NiPdGe2 (Pmn21), -0.5% uniaxial strain along [100]
functional: DFT-PBE
DOS within ~0.2 eV of E_F: 0.290 states/eV per atom
total energy per atom referenced to zero strain: 0.121 meV atom⁻¹
applied uniaxial stress (σ > 0 for tension): -0.137 GPa